Calculated properties

| Compound | Space group | Case | Theory | Remark | Ionization energy [eV] |
|---|---|---|---|---|---|
| monoclinic RhPoAt | C2/m | ultrathin sheet, 2L | TASK | - | 4.37 |
| PbTi2O5 | Pmmn | (100) surface, 9.3 Å film | HSE12s | - | 6.30 |
| SrGaAlSe4 | P4/nbm | (100) surface, 7.7 Å film | r2SCAN+D3(BJ)-ATM | - | 6.40 |
| HfTeH2 | R3m | (11-20) surface, 10.6 Å film | MS0 | - | 4.89 |
| RbRuF₆ | - | film with its surfaces parallel to the (112̄0) planes, around 8 angstroms thick, outermost fluorine swapped out for chlorine | r²SCAN | - | 7.84 |
| orthorhombic MgHgS₂ | Pmc2₁ | (110) facet, 10.6 Å slab | PBEsol+D3(BJ) | - | 6.07 |
| monoclinic AgTl₃Te₂ | P2₁/c | (010) facet, 11.1 Å slab | sX-LDA | doubtful: differences from other cells or methods may come from unequal k-meshes, smearings or other settings | 4.92 |
| orthorhombic BaMnF₄ | Cmc2₁ | (010) facet, 22.6 Å slab | PBEsol | not the ground state | 3.84 |
| SnPt₂Se₆ | - | Pb atom occupying a Sn lattice site in a sheet, 1 of 4 replaced | PBEsol | - | 5.80 |
| trigonal Hg₂Zn₂S₃Te | P3m1 | (112̄0) facet, 10.1 Å slab | r2SCAN+D4 | - | 5.23 |
| rhombohedral YHBrI | R3m | ultrathin sheet, 3L | LDA | doubtful | 6.53 |
| monoclinic InGa₅N₆ | C2 | (100) facet, 9.7 Å slab | HSE06 | - | 6.42 |